| crystal | space group | case | functional | result |
|---|---|---|---|---|
| CONCl | P21 | - | r²SCAN+D4 | E_form -0.10 eV atom⁻¹ |
| CaIr4Zn2Ge2 | I4/mmm | compare: mixture | RPBE | GGA-RPBE atomic volume 16.72 Å^3/atom; RPBE formation energy -0.384 eV atom⁻¹ |